crystal	space group	method	result
Sn7TiO16	Fmmm	HSE06	calculated SOC-corrected band gap 3.48 eV; density 6.65 g/cc; formation energy with respect to competing phases 18 meV atom⁻¹
Ta3La8PbO21	C2/m	r2SCANh	calculated SOC-corrected band gap 2.33 eV; density 7.40 g/cc; formation energy with respect to competing phases 28 meV atom⁻¹
Ga18PdLa6Ca5O6S36	P1	HSE06	calculated SOC-corrected band gap 2.54 eV
GeSi7C8	P63mc	HSE06	calculated SOC-corrected band gap 3.05 eV
Sn2HgCa6Te9	P-31m	HSE06	calculated SOC-corrected band gap 0.68 eV
RuSn11Li8Br32	P1	HSEsol	calculated SOC-corrected band gap 2.59 eV; density 4.37 g/cc; formation energy with respect to competing phases 45 meV atom⁻¹
Mg31Zn8RuO40	P4/m	HSE06	calculated SOC-corrected band gap 2.15 eV